{"formula": "AgInGe2O6", "sg": "C2/c", "xc": "DFT (r2SCAN)", "C44 [GPa]": 34.9, "C55 [GPa]": 42.0, "C66 [GPa]": 32.3, "C15 [GPa]": 24.7, "C25 [GPa]": 25.9, "C35 [GPa]": 13.8}
{"formula": "Rb3Ce2ScS6", "sg": "C2/m", "xc": "r2SCAN+rVV10", "magnetisation μ0M [T]": 0.070}